Si₂Ge-back-bonded Ge dangling bond near the interface of SiO2 with strain-free Si0.25Ge0.75(001), 1.4 Å into the Si0.25Ge0.75 from interface 1, total charge 0, reaction: Ge• + NH3 → Ge-NH2 + H / LC-ωPBE (remark: one path at one site in one model; the bonds that change differ from those named; the released atom ends up bonded, not free; an end point may not be fully relaxed; the path dips below its start; the products have a lower arrangement; not checked against measurements) / reaction energy ΔEr (EFS − EIS) 0.38 eV